{"formula": "wz-AlN with a cation-site In concentration of 16.7%", "case": "(0001) film at +2% biaxial strain, one quasi-random Al40In8N48 cell", "xc": "LDA", "remark": "the same calculation in r2SCAN+rVV10 missed its lab check", "in-plane optical dielectric constant (perpendicular to c)": 4.95, "high-frequency dielectric constant parallel to the c axis": 5.14}
{"formula": "wurtzite GaN co-doped with Zn (8.33% of cation sites) and Ti (8.33% of cation sites)", "case": "stress-free, one quasi-random Ga40Zn4Ti4N48 cell", "xc": "PBEsol", "remark": "the same calculation in r2SCAN+rVV10 missed its lab check", "in-plane optical dielectric constant (perpendicular to c)": 6.29, "high-frequency dielectric constant parallel to the c axis": 6.67}
{"formula": "wurtzite AlN with Sc on 8.33% of the cation sites", "case": "(0001) film at +2% biaxial strain, one quasi-random Al44Sc4N48 cell", "xc": "PBEsol", "remark": "the same calculation in r2SCAN+rVV10 missed its lab check", "in-plane optical dielectric constant (perpendicular to c)": 4.82, "high-frequency dielectric constant parallel to the c axis": 5.06}
{"formula": "wurtzite AlN with Sb on 25% of the cation sites", "case": "stress-free, one quasi-random Al36Sb12N48 cell", "xc": "LDA", "remark": "the same calculation in r2SCAN+rVV10 missed its lab check", "in-plane optical dielectric constant (perpendicular to c)": 7.79, "high-frequency dielectric constant parallel to the c axis": 8.74}
{"formula": "wurtzite-type GaN containing Ge at 12.5% of cation sites and charge-balancing cation vacancies at 4.17% of cation sites", "case": "stress-free, one quasi-random Ga40Ge6N48 cell", "xc": "HSE06", "remark": "the same calculation in r2SCAN+rVV10 missed its lab check", "in-plane optical dielectric constant (perpendicular to c)": 5.06, "high-frequency dielectric constant parallel to the c axis": 5.19}
{"formula": "wz-AlN with a cation-site Gd concentration of 16.7%", "case": "stress-free, one quasi-random Al40Gd8N48 cell", "xc": "LDA", "remark": "the same calculation in r2SCAN+rVV10 missed its lab check", "in-plane optical dielectric constant (perpendicular to c)": 5.21, "high-frequency dielectric constant parallel to the c axis": 5.35}
{"formula": "wz-ZnO with a cation-site Mg concentration of 33.3%", "case": "stress-free, one quasi-random Zn32Mg16O48 cell", "xc": "HSE06", "remark": "the same calculation in r2SCAN+rVV10 missed its lab check", "in-plane optical dielectric constant (perpendicular to c)": 3.33, "high-frequency dielectric constant parallel to the c axis": 3.39}
{"formula": "wurtzite-type AlN containing Zr at 6.25% of cation sites and charge-balancing cation vacancies at 2.08% of cation sites", "case": "(0001) film at +2% biaxial strain, one quasi-random Al44Zr3N48 cell", "xc": "r²SCAN+rVV10", "remark": "this method missed its lab check", "in-plane optical dielectric constant (perpendicular to c)": 4.50, "high-frequency dielectric constant parallel to the c axis": 4.70}
{"formula": "wurtzite AlN co-doped with Zn (16.7% of cation sites) and Ti (16.7% of cation sites)", "case": "(0001) film at -3% biaxial strain, one quasi-random Al32Zn8Ti8N48 cell", "xc": "r2SCAN", "remark": "the same calculation in r2SCAN+rVV10 missed its lab check", "in-plane optical dielectric constant (perpendicular to c)": 5.26, "high-frequency dielectric constant parallel to the c axis": 5.56}
{"formula": "wurtzite AlN with Sc on 25% of the cation sites", "case": "(0001) film at +1% biaxial strain, one quasi-random Al36Sc12N48 cell", "xc": "r²SCAN+rVV10", "remark": "this method missed its lab check", "in-plane optical dielectric constant (perpendicular to c)": 4.81, "high-frequency dielectric constant parallel to the c axis": 5.04}
{"formula": "wurtzite AlN with Dy on 33.3% of the cation sites", "case": "stress-free, one quasi-random Al32Dy16N48 cell", "xc": "PBEsol", "remark": "the same calculation in r2SCAN+rVV10 missed its lab check", "in-plane optical dielectric constant (perpendicular to c)": 5.76, "high-frequency dielectric constant parallel to the c axis": 5.87}
{"formula": "wurtzite AlN co-doped with Mg (16.7% of cation sites) and Ti (16.7% of cation sites)", "case": "(0001) film at +1% biaxial strain, one quasi-random Al32Mg8Ti8N48 cell", "xc": "r²SCAN+rVV10", "remark": "this method missed its lab check", "in-plane optical dielectric constant (perpendicular to c)": 4.97, "high-frequency dielectric constant parallel to the c axis": 5.30}